1. Te2 Ti3 (I4/mmm), on the lattice of Hf3Te2: optB88-vdW N(E) within ~0.2 eV of EF 1.008 states/eV per atom